Calculated properties

[PBEsol on HSE06 geometries] AlN, C dopant on a N site paired with a C dopant on a N site, charge -1, spin 1/2, about Cs symmetry, nucleus: Al with 3 N at 1.89 to 1.92 Å and 1 C at 1.92 Å, 1.92 Å from the atom with the most spin, mean of 2 alike: aluminum-27 nuclear quadrupole coupling eQV_zz/h = -6.12 MHz, atomic spin population (Voronoi partitioning) = 0.023 electrons
[HSE06] alpha-Al2O3, C dopant on an O site paired with a Ga dopant on an Al site, charge +3, spin 1/2, about C1 symmetry, nucleus: Al with 5 O at 1.76 to 2.08 Å and 1 C at 2.16 Å, 2.16 Å from the atom with the most spin: aluminum-27 nuclear quadrupole coupling eQV_zz/h = 5.97 MHz, quadrupolar asymmetry parameter ηQ = 0.82, atomic spin population (Voronoi partitioning) = 0.037 electrons, atomic s spin population ρs (PAW sphere) = 0.003 electrons, integrated p spin density inside the atomic PAW sphere = 0.008 electrons, d contribution to the site's PAW-sphere spin magnetisation = 0.007 electrons